Calculated properties

Zr2CSn [R-3m] (lattice parameters set to Ti2CSn values) was studied in DFT-PBEsol, where its D(E) averaged from about 0.2 eV below to about 0.2 eV above E_F equals 0.365 states/eV per atom, its Fermi velocity averaged over the Fermi surface equals 5.299 10⁵ m/s, its orientationally averaged unscreened plasma frequency equals 4.956 eV, its intraband plasma energy for polarisation parallel to the basal plane equals 5.273 eV, its ħω_p,c equals 4.252 eV and its direction-averaged ρλ equals 13.69 10⁻¹⁶ Ω m².